Computed values

Formula & System & Method & Remark & Isotropic hyperfine coupling A$_{iso}$ of the ⁷³Ge nucleus [MHz] & ⁷³Ge dipolar hyperfine constant T (A∥ = a$_{iso}$ + 2T) [MHz] \\
\hline
Ge & C on a lattice site complexed with a Ge vacancy, at the measured lattice, charge -1, spin 1/2, about Cs symmetry, nucleus: Ge with 1 C at 1.99 Å and 3 Ge at 2.48 to 2.51 Å, 1.99 Å from the atom with the most spin, mean of 3 alike & DD-PBE0 on HSE06 geometries & sensitive to the k-mesh; the isotropic part lacks core polarization & 7.71 & -0.21 \\